formula, space group, functional, elastic stiffness c33 [GPa], elastic stiffness c44 [GPa], Poisson's ratio νH in the Hill approximation, vL (polycrystal) [km/s], polycrystalline transverse sound velocity [km/s], elastic-constant Debye temperature TD [K]
Al1 B4 Ta1, P6/mmm, HSE12s, 463.9, 106.1, 0.190, 7.921, 4.900, 781.4
Nb2 Ru1, P-3m1, HSE06 hybrid DFT, 352.7, 136.3, 0.305, 6.241, 3.307, 435.5